Calculated properties

formula; symmetry; system; theory; remark; result
Ni2GeSi; Pmc21; -; LDA; -; average DOS within approximately ±0.2 eV of the Fermi level 0.256 states/eV per atom
tetragonal calcium palladium silicide (CaPd₂Si₂); I4/mmm; (100) surface, 8.3 Å slab; LDA; doubtful; average DOS within approximately ±0.2 eV of the Fermi level 0.600 states/eV per atom
rutile vanadium(IV) oxide; -; -; PBEsol; -; "average DOS within approximately ±0.2 eV of the Fermi level 0.502 states/eV per atom; spin polarization near the Fermi level 83.29 %; maximum site-projected spin moment 0.801 Bohr magnetons"
monoclinic CuAl₃ intermetallic; C2/m; -; PBEsol; -; "average DOS within approximately ±0.2 eV of the Fermi level 0.348 states/eV per atom; average band velocity magnitude at EF 11.03 10⁵ m/s"
rock-salt scandium monobismuthide (110); -; 6.3 Å slab; PBEsol; -; average DOS within approximately ±0.2 eV of the Fermi level 0.652 states/eV per atom
trigonal hafnium(IV) telluride; P-3m1; 2D slab, 2 monolayers; LDA; -; average DOS within approximately ±0.2 eV of the Fermi level 0.286 states/eV per atom
hexagonal tantalum tungsten nitride (TaWN₂); P-6m2; (11-20) surface, 4.3 Å slab; rev-vdW-DF2; -; average DOS within approximately ±0.2 eV of the Fermi level 0.808 states/eV per atom
ScAg2Al; Fm-3m; -; PBE; -; "average DOS within approximately ±0.2 eV of the Fermi level 0.380 states/eV per atom; average band velocity magnitude at EF 5.969 10⁵ m/s"
WGe2; I4/mmm; -; r2SCAN+rVV10; -; "average DOS within approximately ±0.2 eV of the Fermi level 0.198 states/eV per atom; average band velocity magnitude at EF 4.669 10⁵ m/s"
AuNiSn intermetallic; -; film, in (001) orientation,, ≈12 Å thick, Sn → Pb substitution at the outermost Sn sites; r2SCAN+rVV10; doubtful; average DOS within approximately ±0.2 eV of the Fermi level 0.606 states/eV per atom
MgAl2; -; (11-20) film, about 7 Å thick ({110} on the underlying cubic axes), with Sn for the outermost Al; PBE; doubtful; average DOS within approximately ±0.2 eV of the Fermi level 0.542 states/eV per atom
tetragonal TaNi₂ intermetallic; I4/mmm; (001) surface, 11.7 Å slab; PBEsol; -; average DOS within approximately ±0.2 eV of the Fermi level 0.621 states/eV per atom